{"compound": "Eu2STe", "space_group": "P4/mmm", "system": "under uniaxial strain of +2% in the [100] direction", "method": "DFT (r2SCAN)", "remark": "doubtful: the average over energy may be far from the value at the Fermi level itself, and can even change the other way", "density of states within about 0.2 eV of the Fermi level [states/eV per atom]": 1.745}
{"compound": "Ca3Ga3Si2TaO14", "space_group": "P321", "method": "hybrid DFT (HSE06)", "calculated band gap [eV]": 5.85}
{"compound": "Ti2HfS4Se2", "space_group": "Cm", "system": "under an applied pressure of 4 GPa", "method": "r2SCAN+D3(BJ)", "lattice constant a [Å]": 18.03, "lattice constant b [Å]": 3.472, "lattice constant c [Å]": 5.573, "density [g/cm³]": 5.335, "mean distance to the nearest neighbour [Å]": 2.443, "shortest distance from Hf to its first shell of neighbours [Å]": 2.484}
{"compound": "Sn4S2OSe3Te2", "space_group": "Pm", "system": "+0.8% biaxial strain in the (001) plane", "method": "DFT (LDA)", "density of states within about 0.4 eV of the Fermi level [states/eV per atom]": 0.243}
{"compound": "scandium cobalt gallium germanide (Sc3CoGa3Ge2)", "space_group": "P-62m", "system": "under uniaxial strain of +1.5% in the [1-100] direction", "method": "MS-B86bl", "density of states within about 0.2 eV of the Fermi level [states/eV per atom]": 0.300}
{"compound": "Na3NO3Se", "space_group": "R3c", "method": "hybrid DFT (HSE06)", "calculated band gap [eV]": 4.05}
{"compound": "AlGaS2Se", "space_group": "Cmc2_1", "system": "(010)-plane biaxial strain: +1.6%", "method": "vdW-DF-cx", "hole mass (harmonic mean over directions) [m_e]": 0.791}
{"compound": "Ni-Ag compound NiAg4", "space_group": "Immm", "system": "cell parameters taken from AuAg4", "method": "DFT-PBEsol", "calculated band gap [eV]": 0.00}
{"compound": "titanium copper telluride (Ti6CuTe2)", "space_group": "P-62m", "method": "hybrid DFT (HSE06)", "density of states within about 0.2 eV of the Fermi level [states/eV per atom]": 0.365}
{"compound": "lead aluminum zirconium oxide (PbAl2ZrO6)", "space_group": "R32", "method": "SevenNet-l3i5+D3(BJ) (machine-learned potential)", "volume [Å³ per atom]": 10.5}
{"compound": "La2PtGa10", "space_group": "I4/mmm", "method": "MACE-MPA-0 (machine-learned potential)", "lowest optical phonon at the zone centre (negative if imaginary) [cm⁻¹]": 31.12}
{"compound": "magnesium zinc oxide (MgZnO2)", "space_group": "C2/m", "system": "(001)-plane biaxial strain: -3%", "method": "rigid-ion Morse (force field)", "energy relative to the unstrained cell [meV/atom]": 20.64, "mean in-plane stress, positive in tension [GPa]": -12.48}